We ran r2SCAN+rVV10 on a rearranged form of fluorinated monoclinic ZrO2(-111), with F, after replacing 1.5 O per nm² by 2 F each (1.33 nm² cell) (remark: a rebuilt layer, which a real surface needn't reach; from a provisional projection) and found that its F-Zr ICOHP (avg.), added F attached to 2 Zr is -3.89 eV and its mean ICOBI per F–Zr bond, added F with 2 Zr neighbours is 0.42.